Task: estimate the PBEsol ΔSCF on HSE06 geometries result for a Si atom (bonded to 3 O at 1.65 to 1.70 Å and 1 Si at 2.36 Å; 1.3 Å from the defect's centre; 1.5 Å into the amorphous SiO2 from the interface) at an O vacancy (charge -2; 0.4 Å into the amorphous SiO2 from the interface) in a stack of SiO2-covered Si3N4 (remark: atoms' shifts narrowly missed their lab check; one small model of the interface; the carrier is trapped on other atoms nearby; the frozen core made Si's shifts 12% too large in test molecules; includes this model's interface dipole).
Answer: Si 2p binding energy shift relative to the average inside the defect-free amorphous Si3N4 -0.55 eV, initial-state contribution to the Si 2p core-level shift relative to the mean line position inside defect-free amorphous Si3N4 -0.66 eV and final-state contribution to the Si 2p core-level shift relative to the mean line inside defect-free amorphous Si3N4 0.11 eV

Q: What does HISS give for Ru at the Si position in zincblende SiC (spin magnetic moments of 1 and 0 μB in charge states +1 and 0, respectively) (remark: such values missed their lab check)?
A: The E(q = +1, Req of q = 0) − E(q = +1, Req of q = +1) is 0.25 eV, the HR factor, q = +1, starting at the q = 0 geometry is 2.9, the ħΩ (charge +1, +1/0 configuration coordinate) is 75 meV, the E(q = 0, Req of q = +1) − E(q = 0, Req of q = 0) is 0.25 eV, the HR factor, q = 0, starting at the q = +1 geometry is 2.9 and the ħΩ (charge 0, +1/0 configuration coordinate) is 77 meV.

Task: estimate the r2SCAN molecular dynamics result for one impact of a neutral 25 eV Ne atom on initially clean Si(100)-p(2×2) buckled-dimer surface with F at a coverage of 13.5 × 10¹⁴ cm⁻² (normal impact, in-plane distance from the aim point 0.72 Å for F (height 1.0 Å) and 1.81 Å for Si (depth 0.2 Å), sample at 0 K, depths referenced to the topmost host atom, negative outward) (remark: one trajectory, not a mean).
Answer: Ek(slab) after 27.4 fs 9.80 eV, Ek(slab) after 34.4 fs 7.35 eV, Ek(slab) after 51.6 fs 8.72 eV, Ek(slab) after 80.6 fs 8.57 eV, Ek(slab) after 121.5 fs 9.14 eV and Ek(slab) after 148.1 fs 8.54 eV

Task: estimate the rev-vdW-DF2 result for breakdown of Al(CH3)3* into Al(CH3)2* and CH3* on an Mo(321) surface carrying a preadsorbed Al layer of 5.4 atoms per nm² (surface cell area 1.11 nm²) (remark: this method missed its lab check on clean surfaces' barriers; the barrier may be too low, as DFT didn't follow the whole path).
Answer: saddle-point energy with respect to the gaseous reactant -1.60 eV

Q: What does PBEsol on HSE06 geometries give for a pair made of O at the N position and Sc at the Al position in AlN (charge 0, spin 1/2, about C1 symmetry, nucleus: Sc with 3 N at 2.02 to 2.13 Å and 1 O at 2.14 Å, part of the defect and with the most spin)?
A: The local spin population from Voronoi analysis is 0.323 electrons.

Q: What does PBEsol give for the band of the rock of CH3 bonded to N (the 2nd highest in wavenumber of 4 such; one mode per cell) at the reacting site after the step SiMe3(NMe2) → SiMe3* + NMe2* on bare Al(111) surface (cell area 1.1 nm²) (remark: such values missed their lab check in r2SCAN+rVV10; the product may have lower forms)?
A: The ω_harm is 1086 cm⁻¹.

Q: What does RPBE on rescaled rev-vdW-DF2 geometries give for subsurface interstitial H under the Mo/Si-terminated tetragonal MoSi2(110) surface (H coverage 9.3 atoms/nm² (5 per cell), most weakly bound atom at its most stable subsurface site within 2.15 Å of the surface, the rest staying adsorbed) (remark: the same calculation in rev-vdW-DF2 missed its lab check on pure metals; reference state: metastable, as a structure with two adatoms bonded lies lower)?
A: The relative energy vs. surface H is 1.10 eV.

Q: What does r2SCAN give for near-interface N_O plus H in an a-HfO2/a-InGaZn4O7 stack (a-InGaZn4O7 side of interface 1, d = 0.5 Å) (remark: one site in one model; the defect moves or rebonds away from this site; its depth differs with its charge; the passivant doesn't stay bonded at the defect; includes a wider rearrangement of the stack; not checked against measurements)?
A: The detachment energy of hydrogen as a free atom when the Fermi level lies at the valence band edge of amorphous InGaZn4O7 is 3.75 eV.

Task: estimate the rev-vdW-DF2 result for the reaction SiHCl3* → SiCl3* + H* on Si-terminated MnP-type RhSi(011) (axes b < a < c) precovered with 3.8 CH2CHCH2 per nm² (surface cell area 1.58 nm²) (remark: this method missed its lab check on clean surfaces' barriers; the layer has a lower arrangement that the search missed; the layer rearranges into a higher form than its reference, and a lower one may exist; it binds differently on the clean surface; further bonds break past the saddle).
Answer: transition-state destabilization relative to the clean surface, both energies referenced to the gas (positive = less stable) 0.49 eV

Task: estimate the r2SCAN+rVV10 result for cerium-doped Hf0.5Zr0.5O2, antipolar orthorhombic phase (Pbca), dopant concentration 12.5% of cation sites (epitaxially strained to the (001) plane of the polar phase at 0% biaxial strain, in its own lowest-energy orientation, single Hf14Zr14Ce4O64 SQS) (remark: not checked against measurements).
Answer: total energy difference with respect to the Pca2_1 ferroelectric film -5.8 meV per formula unit

Task: estimate the PBEsol result for a pair made of an interstitial N atom and an Al monovacancy in AuAl (space group P21/m, no. 11) (Al vacancy at Wyckoff 2e, nearest Au neighbor at 2.61 Å, β = 92°) (remark: not checked against measurements; a lower pair with a displaced host atom isn't counted; a host atom left its site as it relaxed; may depend on the cell's size; only metastable, as the same atoms are lower as a pair).
Answer: relative formation energy of N (most stable site = 0) under extreme Au-rich conditions, at which a native defect forms at no energy cost 1.13 eV, relative formation energy of N (most stable site = 0) under extreme Al-rich conditions, at which a native defect forms at no energy cost 3.04 eV and E_f − E_f,min for N sites at mid-range chemical potentials 2.08 eV

Q: What does PBEsol give for the type A step (close-packed edge, {100}-type riser) between (111) terraces of Ni (space group Fm-3m, no. 225) (vicinal (223), 9.9 Å terraces, step height 1 ML, no reconstruction, Ni site with CN = 10 for r_cut = 2.94 Å)?
A: The outward relaxation perpendicular to the vicinal surface relative to the bulk-terminated position is 0.06 Å, the average bond length change relative to bulk is 0.0 %, the mean energy of the filled d states (EF set to zero) is -1.87 eV and the atomic moment μat is 0.67 μB.